DFT results

[PBEsol] ScHf₃N₄ (space group #65) (remark: doubtful): energy of formation = -2.0 eV/atom
[MS2] CaZn2GaAl (space group Imm2) (remark: doubtful: it includes the strain energy of another functional's geometry): energy of formation = -0.3 eV/atom
[LDA] Ba₅SrO₂S₄ (space group #12) (remark: doubtful: it includes the strain energy of another functional's geometry): energy of formation = -2.4 eV/atom
[SG4] Na₂InPS₄ (space group #121): energy of formation = -0.6 eV/atom
[PBEsol] BaIr₂Ni (space group #160): energy of formation = -0.1 eV/atom
[r2SCAN] Cu2SiTe3 (space group Imm2): energy of formation = -0.1 eV/atom
[PBEsol] PtPdAl2 (space group Fm-3m): energy of formation = -0.9 eV/atom
[PBEsol] ScZr₂Al₆ (space group #191): energy of formation = -0.5 eV/atom
[r2SCAN] Hg₂TiSe₂S₂ (space group #42): energy of formation = -0.6 eV/atom
[LDA] CuCoS2 (space group P21/m): energy of formation = -0.4 eV/atom
[PET-OMat-S (machine-learned potential)] Cd₃PbSe₄ (space group #47): energy of formation = -0.5 eV/atom
[r2SCAN+SOC] TiTaIr₂ (space group #6): energy of formation = -0.8 eV/atom